antifluorite Na2S in Fm-3m, No. 225; r²SCAN; vibrational free energy (50 K): 32 meV/atom; vibrational free energy (100 K): 30 meV/atom; vibrational free energy (200 K): 13 meV/atom; vibrational free energy (298 K): -14 meV/atom; vibrational free energy (600 K): -141 meV/atom; vibrational free energy (1000 K): -369 meV/atom
CdErCsTe3 in Cmcm, No. 63; r2SCAN+rVV10; vibrational free energy (50 K): 15 meV/atom; vibrational free energy (100 K): 5 meV/atom; vibrational free energy (200 K): -28 meV/atom; vibrational free energy (298 K): -74 meV/atom; vibrational free energy (600 K): -258 meV/atom; vibrational free energy (1000 K): -562 meV/atom
PtP2S6 in R3; r2SCAN+rVV10; vibrational free energy (50 K): 52 meV/atom; vibrational free energy (100 K): 50 meV/atom; vibrational free energy (200 K): 37 meV/atom; vibrational free energy (298 K): 16 meV/atom; vibrational free energy (600 K): -88 meV/atom; vibrational free energy (1000 K): -283 meV/atom
Co10Ge3O16 in R-3m; r2SCAN+U; vibrational free energy (50 K): 65 meV/atom; vibrational free energy (100 K): 64 meV/atom; vibrational free energy (200 K): 56 meV/atom; vibrational free energy (298 K): 41 meV/atom; vibrational free energy (600 K): -42 meV/atom; vibrational free energy (1000 K): -208 meV/atom